When Bi2CuFeO6 (space group R3) is calculated with r2SCAN+U+rVV10 (remark: with spin-orbit coupling), the signed distance to the hull of all other phases (positive above) is 56 meV/atom.